compound	case	theory	remark	result
AlH(CH3)* on Al/Sc-terminated Al3Sc(111) precovered with 8.6 CH3/nm²	slab area 1.16 × 10⁻¹⁴ cm² per cell	rev-vdW-DF2	the layer rearranges into a higher form than its reference, and a lower one may exist	shortest bond between an Al atom of the adsorbate and an Al atom of the surface 2.57 angstrom; shortest Al–Sc bond length between adsorbate and surface 2.72 angstrom; shortest H–Sc bond length between adsorbate and surface 1.99 angstrom; r(Al–C) within the adsorbate 1.97 angstrom; r(C–H) within the adsorbate 1.10 angstrom; r(Al–H) within the adsorbate 1.67 angstrom
AlI2 adspecies on the Al termination of NiAl(100)	-	rev-vdW-DF2	an adsorbate has partly split; some starts fell apart, so it may be short-lived	shortest bond between an Al atom of the adsorbate and an Al atom of the surface 2.52 angstrom; shortest I–Al bond length between adsorbate and surface 2.69 angstrom; longest Al-I bond length in the adsorbate 3.07 angstrom